Simulation summary

The etch step (*O)3SiCl + HCl(g) + H2O(g) → (*O)2SiCl2 + *OH + H2O(g) (HCl breaking the Si-O back bond, with H2O as the proton's relay) on α-cristobalite SiO2(101) with 4.9 single silanols per nm² (1.63 nm² cell) was studied in HSE06-D3(BJ)//r²SCAN+rVV10 with a ωB97M-V cluster correction (remark: r2SCAN+rVV10 missed its lab check on barriers; a higher saddle may lie on the way; a lower path may exist; a proton is already shared or passed in the adsorbed state), where its E_act (adsorbed reactants → TS) equals 2.28 eV.